DFT results

| Formula | Case | Theory | Remark | Result |
|---|---|---|---|---|
| non-crystalline In–Ga–Zn oxide with [In]:[Ga]:[Zn] = 2:1:1 | Zn atom (neighbours O at 1.95, 2.03 and 2.05 Å; H at 1.65 Å; nearest metal Zn at 2.97 Å; 1.65 Å from the defect) at an O vacancy holding one H (charge +1; as H on metal; the missing O was bonded to 1 In, 1 Ga and 1 Zn; nearest metals Zn at 1.7 Å, In at 2.1 Å, Ga at 2.5 Å, Ga at 3.0 Å and Zn at 3.6 Å) | r2SCAN | such values missed their lab check; a learned potential made the glass; includes a lasting rearrangement of the glass | ⁶⁷Zn quadrupolar coupling constant C_Q 19.8 MHz; asymmetry ηQ of the quadrupole coupling tensor 0.26 |
| non-crystalline In–Ga–Zn oxide with [In]:[Ga]:[Zn] = 4:2:3 | Zn atom (bonded to 4 O; 3.52 Å from the defect) at an O vacancy holding two H (charge 0; as two H on metals; the missing O was bonded to 3 In and 1 Zn; nearest metals Zn at 2.1 Å, In at 2.2 Å, In at 2.3 Å, In at 2.5 Å and Zn at 3.1 Å) | LAK on r2SCAN geometries | such values missed their lab check; a learned potential made the glass | ⁶⁷Zn quadrupolar coupling constant C_Q -21.0 MHz |
| amorphous In-Ga-Zn oxide (In:Ga:Zn = 4:1:1) | Zn atom (bonded to 4 O; 3.59 Å from the defect) at an O vacancy holding one H (charge -1; as H on metal; the missing O was bonded to 4 In; nearest metals Ga at 1.7 Å, In at 1.7 Å, In at 1.8 Å, In at 3.2 Å and Zn at 3.6 Å) | HSE06 on r2SCAN geometries | such values missed their lab check; a learned potential made the glass; it may ionize in a larger cell; metals trap two of the electrons, and in HSE06 such forms are almost never as stable as charge +1 | ⁶⁷Zn quadrupolar coupling constant C_Q -37.5 MHz |
| amorphous oxide of Ga and Zn in the atomic ratio 1:1 | Zn atom (bonded to 4 O; 3.47 Å from the defect) at an O vacancy holding one H (charge -1; as H on metal; the missing O was bonded to 2 Ga and 2 Zn; nearest metals Zn at 1.9 Å, Ga at 2.1 Å, Ga at 2.1 Å, Zn at 2.2 Å and Zn at 3.2 Å) | r2SCAN | such values missed their lab check; a learned potential made the glass; metals trap two of the electrons, and in HSE06 such forms are almost never as stable as charge +1 | ⁶⁷Zn quadrupolar coupling constant C_Q -12.3 MHz; asymmetry ηQ of the quadrupole coupling tensor 0.80 |
| amorphous In-Zn oxide (In:Zn = 2:1) | Zn atom (bonded to 4 O at 1.96 to 2.05 Å), defect-free, quenched sample 2 | HSE06 on r2SCAN geometries | such values missed their lab check; a learned potential made the glass | ⁶⁷Zn quadrupolar coupling constant C_Q 9.2 MHz |
| amorphous oxide of In and Zn in the atomic ratio 1:3 | Zn atom (bonded to 4 O; 3.01 Å from the defect) at an O vacancy holding one H (charge +1; as H on metal; the missing O was bonded to 2 In and 2 Zn; nearest metals Zn at 1.8 Å, In at 2.2 Å, In at 2.4 Å, Zn at 2.6 Å and Zn at 3.0 Å) | r2SCAN | such values missed their lab check; a learned potential made the glass; the sign means little, as η is near 1 | ⁶⁷Zn quadrupolar coupling constant C_Q -14.3 MHz; asymmetry ηQ of the quadrupole coupling tensor 0.91 |
| InGaZnO4 (amorphous, quench rate = 270 K/ps) | Zn atom (bonded to 4 O; to 5 O without the defect; 3.42 Å from the defect) at an O vacancy (charge 0; the missing O was bonded to 1 In, 1 Ga and 2 Zn; nearest metals Zn at 1.7 Å, Zn at 1.7 Å, Ga at 1.7 Å, In at 2.4 Å and In at 3.4 Å) | HSE06 on r2SCAN geometries | such values missed their lab check; a learned potential made the glass; includes a lasting rearrangement of the glass | ⁶⁷Zn quadrupolar coupling constant C_Q 20.7 MHz |
| amorphous In-Ga-Zn oxide (In:Ga:Zn = 1:1:4) | Zn atom (bonded to 6 O at 2.03 to 2.44 Å), defect-free, quenched sample 3 | r2SCAN with semicore states | such values missed their lab check; a learned potential made the glass | ⁶⁷Zn quadrupolar coupling constant C_Q 16.6 MHz |
| amorphous In-Ga-Zn oxide (In:Ga:Zn = 3:1:2) | Zn atom (bonded to 4 O at 1.90 to 1.99 Å), defect-free, quenched sample 6 | r2SCAN | such values missed their lab check; a learned potential made the glass; the sign means little, as η is near 1 | ⁶⁷Zn quadrupolar coupling constant C_Q -15.3 MHz; asymmetry ηQ of the quadrupole coupling tensor 1 |
| amorphous In-Ga-Zn oxide (In:Ga:Zn = 1:1:2) | Zn atom (bonded to 4 O at 1.88 to 2.07 Å), defect-free, quenched sample 2 | r2SCAN with semicore states | such values missed their lab check; a learned potential made the glass | ⁶⁷Zn quadrupolar coupling constant C_Q 23.5 MHz |
| amorphous oxide of In and Zn in the atomic ratio 1:2 | Zn atom (bonded to 5 O; 2.45 Å from the defect) at interstitial H (charge -1; as a hydroxyl; nearest metals Zn at 2.4 Å, Zn at 2.5 Å, In at 2.6 Å, In at 2.6 Å and In at 2.8 Å) | HSE06 on r2SCAN geometries | such values missed their lab check; a learned potential made the glass; it may ionize in a larger cell; metals trap two of the electrons, and in HSE06 such forms are almost never as stable as charge +1; includes a lasting rearrangement of the glass | ⁶⁷Zn quadrupolar coupling constant C_Q -13.5 MHz |
| non-crystalline In–Ga–Zn oxide with [In]:[Ga]:[Zn] = 5:1:6 | Zn atom (bonded to 4 O; 2.48 Å from the defect) at interstitial H (charge -1; as a hydroxyl; nearest metals Zn at 2.4 Å, Zn at 2.5 Å, In at 2.5 Å, Zn at 2.5 Å and In at 2.9 Å) | HSE06 on r2SCAN geometries | such values missed their lab check; a learned potential made the glass; metals trap two of the electrons, and in HSE06 such forms are almost never as stable as charge +1; includes a lasting rearrangement of the glass | ⁶⁷Zn quadrupolar coupling constant C_Q -17.4 MHz |